{"compound": "lanthanum aluminum germanide (LaAlGe)", "space_group": "P6̄m2, no. 187", "system": "V_Al⁰ center, 24-atom cell, from the pure elements", "method": "MACE-MPA-0 (machine-learned potential)", "energy of formation [eV]": 0.4}
{"compound": "RbMg₄Sb₃", "space_group": "R3̄m, no. 166", "system": "V_Sb⁰ center (8-fold site), 32-atom cell, from the pure elements", "method": "r²SCAN+D3(BJ)-ATM", "energy of formation [eV]": 3.5}